Computed values

Calculations on Ge2Ga2Te5 [No. 160] with rev-vdW-DF2 yield a volume of 27 Å³/atom. With PET-OMat-S (machine-learned potential), we obtain for PbSn2SeTe2 [No. 156] a volume of 32 Å³/atom. With DFT (LDA), we obtain for half-Heusler MnCoSb [No. 216] a volume of 15 Å³/atom. With PBE0@PBE, we obtain for lanthanum yttrium oxide [No. 156] a calculated band gap of 6.5 eV. With DFT-PBE, we obtain for phenacite-type germanium nitride (-3.6% (0001) biaxial strain, out-of-plane dimension fixed) a calculated band gap of 2.9 eV. Calculations on WNb2TaC4 [No. 25] with SCAN (remark: doubtful: it includes the strain energy of another functional's geometry) yield an energy of formation of -0.2 eV/atom. With DFT-PBEsol, we obtain for SnCr3P [No. 113] (remark: doubtful) a volume of 15 Å³/atom. With optB88-vdW, we obtain for W2Mo2S3Te5 [Pm] (+0.75% uniaxial strain along [100]) a hole mass (harmonic mean over directions) of 1.753 m_e, an energy relative to the unstrained cell of 0.544 meV/atom and a uniaxial stress, positive in tension of 0.963 GPa.